At the r2SCAN level, SnPtS4 (C2/m) (-2% biaxial strain in the (100) plane) shows a calculated bandgap energy of 0.9 eV.
At the PBEsol level, titania-II (Pbcn) shows a lowest Γ-point phonon frequency excluding acoustic modes (imaginary reported as negative) of 145.2 cm^-1.
According to PET-OMat-S (machine-learned potential), copper monoselenide (CuSe) (P4/nmm) (remark: doubtful: it includes the strain energy of another functional's geometry) has an energy relative to the P63/mmc phase of 41.06 meV atom⁻¹.
According to MACE-MPA-0 (machine-learned potential), ordered Sn0.5Si0.5O2 (C2) (+3% uniaxial strain along [001]) has an E_strain of 2.283 meV atom⁻¹ and an axial stress under uniaxial loading (tensile positive) of 1.329 GPa.
At the r2SCAN level, gold dioxide (AuO2) (P42/mnm) shows a calculated bandgap energy of 0.0 eV.
At the RPBE+D3 level, InGaSeTe (R3m) shows a ΔE_f of -0.4 eV/atom.
According to Tersoff (force field), ordered Ge0.125Si0.875 (Cm) (started as P1) has a cell volume per atom of 20 Å^3/atom.
At the LAK level, an isolated sheet of ordered AlTe0.5Se0.5 (+2% biaxial strain in its plane) (remark: doubtful) shows a VBM depth below vacuum of 5.6 eV.
According to PBE+U, Rb2V4O7 (P-31m) has a ΔE_f of -2.3 eV/atom.
At the PBE level, sinoite (disilicon dinitride oxide) (+1.2% uniaxial strain along [010]) (remark: without LO-TO splitting) shows a highest-frequency Γ mode without LO–TO splitting of 1044 cm^-1.
According to PBE, L12 ScIr3 (remark: doubtful) has a mean Fermi speed of 3.994 10⁵ m/s.
At the PBE level, YCr2Fe4Ge6 (Cmcm) shows a total magnetic moment per atom of 0.7 Bohr magnetons per atom.